Simulation summary

Ni2SnGe (Pbcm) was studied in r2SCAN, where its bulk modulus K equals 129 GPa. Within r2SCAN, tetragonal In1 Zn8 (I4/mmm) is found to have a CIE 1976 lightness of 94, a CIELAB a* (+ red, − green) of 7, a b* value of 6 and a metric chroma C*ab of 10. Within r2SCAN+rVV10, monoclinic Ac1 Cl6 In1 Rb2 (P2₁/c) is found to have an Ac 5f PDOS per atom integrated over occupied states of 0.4, an occupied Ac 5f band centre relative to the VBM of -2.26 eV, a Cl 3p PDOS per atom integrated over occupied states of 5.5 and an occupied Cl 3p band centre relative to the VBM of -2.41 eV. Within HSE06, C25H25BrO5 (P1) is found to have a computed VBM–CBM gap of 4.18 eV. Within r2SCAN, tetragonal La2 P3 Pt7 Sc1 (I-4m2) is found to have an electronic density of states N(EF) with SO coupling of 0.34 per eV per atom and an E_coh (SOC) of 5.68 eV atom⁻¹. orthorhombic As4 Cd2 Si1 (Pnma) was studied in r2SCAN, where its average Cd Bader charge equals 0.59 e, its average Si Bader charge equals 1.18 e and its average As Bader charge equals -0.59 e. Within r2SCAN shifted to the HSE06 gap, tetragonal N1 O2 Pa1 Ra1 (P4/mmm) is found to have an ordinary refractive index at 589 nm of 2.19 and a refractive index for 589 nm light polarised parallel to the c-axis of 2.51. Within r2SCAN+rVV10, hexagonal La3 Nb1 Sb5 (P6₃/mcm) is found to have an average imaginary part of the interband relative permittivity (800–2500 nm) of 26. Within r2SCAN, Ti2Ru3Al (P4/mmm) is found to have an unscreened plasma energy of the conduction electrons of 4.95 eV, a smallest principal Drude plasma energy ħω_p of 4.74 eV, a lowest plasmon excitation energy of 16.13 eV, a percentage of solar radiation absorbed by an opaque slab of 46 %, a visible light transmission (VLT) through a 10 nm film of 14 % and a width of the hyperbolic frequency range of 0.00 eV. Within r2SCAN+rVV10 shifted to the HSE06 gap, Na3SbTe3 (P213) is found to have an α at 589 nm (direct transitions only) of 0.00 per μm and an ideal solar cell efficiency η (thickness L = 0.5 μm, direct absorption) of 19.7 %. hexagonal In3 Ir1 Pt2 Y3 (P-62m) was studied in r2SCAN, where its Y 4d PDOS per atom integrated over occupied states equals 2.0, its DOS-weighted average of E − EF over occupied Y 4d states equals -2.61 eV, its Ir 5d PDOS per atom integrated over occupied states equals 8.1, its DOS-weighted average of E − EF over occupied Ir 5d states equals -2.36 eV, its Pt 5d PDOS per atom integrated over occupied states equals 9.0 and its DOS-weighted average of E − EF over occupied Pt 5d states equals -3.39 eV. Within r2SCAN, tetragonal Hf1 Ti2 Zn3 (P4/mmm) is found to have an absolute value of the spin moment μS at the Ti site (SOC included) of 0.28 μ_B. rhombohedral Ac1 Co2 O6 Pa1 (R-3) was studied in r2SCAN+U shifted to the HSE06 gap, where its direct absorption edge (α = 1 μm⁻¹) equals 4.36 eV, its computed optical absorption onset relative to Eg equals 0.47 eV, its direct absorption edge (α = 10 μm⁻¹) equals 4.97 eV, its α at 589 nm (direct transitions only) equals 0.00 per μm and its ideal solar cell efficiency η (thickness L = 0.5 μm, direct absorption) equals 0.0 %. Within r2SCAN, orthorhombic Au1 Ba1 In1 Sr1 (Amm2) is found to have a formation energy of -0.60 eV atom⁻¹. Within r2SCAN+rVV10, Fr6SnCl8 (R-3) is found to have an electron effective mass for density of states calculations of 1.4 mₑ, a conduction band effective density of states Nc at 300 K of 4.3e+19 cm⁻³, a spacing of the two lowest CBs of 0.33 eV, a hole mass of 23 mₑ, a DOS effective mass m*_DOS (holes) of 12 mₑ and an effective density of states at the valence band edge at 300 K of 9.8e+20 cm⁻³. tetragonal Ag2 B1 In1 S4 (I-4) was studied in r2SCAN, where its bulk modulus K equals 74 GPa.